DFT results

At the DFT-r2SCAN level, YCoNiSi2 (I-4m2, no. 119) shows a volume-normalized absorption cross section of a small nanosphere in water (400–700 nm) of 19 μm²/μm³ and a volume-normalized absorption cross section of a small nanosphere in water (700–1350 nm) of 7.6 μm²/μm³.
At the DFT-r2SCAN level, YbPtGa (Pnma, no. 62) shows a volume-normalized absorption cross section of a small nanosphere in water (400–700 nm) of 23 μm²/μm³ and a volume-normalized absorption cross section of a small nanosphere in water (700–1350 nm) of 4.8 μm²/μm³.
According to DFT-r2SCAN, Sc2MgIr4In (P4/mmm, no. 123) has a volume-normalized absorption cross section of a small nanosphere in water (400–700 nm) of 19 μm²/μm³ and a volume-normalized absorption cross section of a small nanosphere in water (700–1350 nm) of 4.3 μm²/μm³.
According to DFT-r2SCAN, Sc5Pd2Al4 (Pbam, no. 55) has a volume-normalized absorption cross section of a small nanosphere in water (400–700 nm) of 17 μm²/μm³ and a volume-normalized absorption cross section of a small nanosphere in water (700–1350 nm) of 5.3 μm²/μm³.
According to DFT-r2SCAN, CaNi5Zn7 (Imm2, no. 44) has a volume-normalized absorption cross section of a small nanosphere in water (400–700 nm) of 17 μm²/μm³ and a volume-normalized absorption cross section of a small nanosphere in water (700–1350 nm) of 4.6 μm²/μm³.
At the DFT-r2SCAN level, Mg3Pd2Al (Fd-3m, no. 227) shows a volume-normalized absorption cross section of a small nanosphere in water (400–700 nm) of 16 μm²/μm³ and a volume-normalized absorption cross section of a small nanosphere in water (700–1350 nm) of 5.6 μm²/μm³.
At the DFT-r2SCAN level, Sc6GeP2Se3 (C2/m) shows a volume-normalized absorption cross section of a small nanosphere in water (400–700 nm) of 15 μm²/μm³ and a volume-normalized absorption cross section of a small nanosphere in water (700–1350 nm) of 9.7 μm²/μm³.
At the DFT-r2SCAN level, MoCrSi4 (C2/m, no. 12) shows a volume-normalized absorption cross section of a small nanosphere in water (400–700 nm) of 3.4 μm²/μm³ and a volume-normalized absorption cross section of a small nanosphere in water (700–1350 nm) of 1.5 μm²/μm³.
At the DFT-r2SCAN level, Zn6P5 (R-3c, no. 167) shows a volume-normalized absorption cross section of a small nanosphere in water (400–700 nm) of 3.8 μm²/μm³ and a volume-normalized absorption cross section of a small nanosphere in water (700–1350 nm) of 7.2 μm²/μm³.
At the DFT-r2SCAN level, TaW5 (Cmmm, no. 65) shows a volume-normalized absorption cross section of a small nanosphere in water (400–700 nm) of 11 μm²/μm³ and a volume-normalized absorption cross section of a small nanosphere in water (700–1350 nm) of 4.4 μm²/μm³.
At the DFT-r2SCAN level, Sr2Mg6RhIr (Fm-3m, no. 225) shows a volume-normalized absorption cross section of a small nanosphere in water (400–700 nm) of 17 μm²/μm³ and a volume-normalized absorption cross section of a small nanosphere in water (700–1350 nm) of 14 μm²/μm³.
At the DFT-r2SCAN level, LuPt2Be (Cmcm, no. 63) shows a volume-normalized absorption cross section of a small nanosphere in water (400–700 nm) of 16 μm²/μm³ and a volume-normalized absorption cross section of a small nanosphere in water (700–1350 nm) of 5.0 μm²/μm³.
According to DFT-r2SCAN, Ba2CuGe2Si (Fmmm) has a volume-normalized absorption cross section of a small nanosphere in water (400–700 nm) of 12 μm²/μm³ and a volume-normalized absorption cross section of a small nanosphere in water (700–1350 nm) of 5.2 μm²/μm³.
According to DFT-r2SCAN, YMg12 (I4/mmm) has a volume-normalized absorption cross section of a small nanosphere in water (400–700 nm) of 8.4 μm²/μm³ and a volume-normalized absorption cross section of a small nanosphere in water (700–1350 nm) of 2.4 μm²/μm³.
According to DFT-r2SCAN, Ca2Ir7Al12 (P-6, no. 174) has a volume-normalized absorption cross section of a small nanosphere in water (400–700 nm) of 18 μm²/μm³ and a volume-normalized absorption cross section of a small nanosphere in water (700–1350 nm) of 5.6 μm²/μm³.
At the DFT-r2SCAN level, SrCd2 (Imma, no. 74) shows a volume-normalized absorption cross section of a small nanosphere in water (400–700 nm) of 26 μm²/μm³ and a volume-normalized absorption cross section of a small nanosphere in water (700–1350 nm) of 5.3 μm²/μm³.